PBEsol predicts that Zr4CoPt (110) in P4/mcc, #124 (d_slab = 9.1 Å) has an electronic density of states near the Fermi level (within about 0.2 eV) of 1.112 states/eV per atom.
vdW-DF-cx predicts that the (11-20) surface of Co2AgCu in R3m (7.8 Å film) has an electronic density of states near the Fermi level (within about 0.2 eV) of 0.805 states/eV per atom, a spin polarisation of the electronic states near the Fermi level of -54.27 % and a largest local spin magnetic moment μ_spin of 1.841 μ_B.
HSE06 predicts that CaNi4Sn6 (100) in I-42m, #121 (d_slab = 10.1 Å) has an electronic density of states near the Fermi level (within about 0.2 eV) of 0.426 states/eV per atom.
HSE06 gives the (11-20) surface of BaMgZn2Ga2 in P-3m1 (6.6 Å film) an electronic density of states near the Fermi level (within about 0.2 eV) of 0.267 states/eV per atom.
LDA predicts that Ag4In (10-11) in R-3m, #166 (d_slab = 5.1 Å) has an electronic density of states near the Fermi level (within about 0.2 eV) of 0.320 states/eV per atom.
PBEsol predicts that AuCuNi3Sn2 in Cm, #8 has an electronic density of states near the Fermi level (within about 0.2 eV) of 0.610 states/eV per atom, a modulus of rigidity (Hill average) of 28.47 GPa, a Hill-averaged Young's modulus of 79.59 GPa, a Hill-averaged Poisson ratio of 0.398, a longitudinal wave speed cL in a polycrystal of 4.022 km/s and an aggregate shear-wave velocity VS of 1.659 km/s.
BLYP predicts that Sc2PdZn6 in C2/m has an electronic density of states near the Fermi level (within about 0.2 eV) of 0.569 states/eV per atom.
LDA gives AuSnSb2 in Cmmm, #65 an electronic density of states near the Fermi level (within about 0.2 eV) of 0.470 states/eV per atom and an average Fermi velocity of 9.143 10⁵ m/s.